Calculated properties

compound; space group; case; method; result
CrNb2O6; C2/m; -; r2SCAN+U; "mean Bader charge (Cr) 1.60 e; mean Bader charge (Nb) 2.80 e; mean Bader charge (O) -1.20 e"
Fe2Ni2W; C2/m; -; r2SCAN meta-GGA; "states at Fermi level with spin-orbit coupling 0.56 per eV per atom; cohesive energy with spin-orbit coupling 5.10 eV/atom"
Cu9O48Ta16; Fmmm; -; r2SCAN+U; states at Fermi level with spin-orbit coupling 0.18 per eV per atom
BO3Sb; Cc; -; r2SCAN+rVV10; elastic constant (C46) 2.5 GPa
AsSe6Ti2; C2/m; -; r2SCAN+rVV10; "states at the Fermi level per eV per atom of its element (Ti 3d) 0.28; states at the Fermi level per eV per atom of its element (As 4s) 0.18; states at the Fermi level per eV per atom of its element (As 4p) 0.039; states at the Fermi level per eV per atom of its element (Se 4p) 0.29"
In2Mg5Sn; I4/mmm; 119Sn Mössbauer spectrum; r2SCAN meta-GGA; "isomer shift against CaSnO3 or SnO2 (Sn) 2.06 mm/s; quadrupole splitting (Sn) -0.29 mm/s; field gradient Vzz (Sn) 3.51 ×10²¹ V/m²; field gradient's asymmetry (Sn) 0.00"
Ca2La3O13Si3; P6_3/m; -; r2SCAN meta-GGA; "electrons per atom (filled shells, O 2p) 5.0; band centre from the valence band top (filled shells, O 2p) -1.83 eV"
Ga3RuSr; C2/m; -; r2SCAN meta-GGA; "field gradient Vzz (Sr) -3.62 ×10²¹ V/m²; field gradient's asymmetry (Sr) 0.10; quadrupole coupling size (Sr) 26.7 MHz; highest NQR line (Sr) 4.45 MHz; field gradient Vzz (Ru) 1.56 ×10²¹ V/m²; field gradient's asymmetry (Ru) 0.27"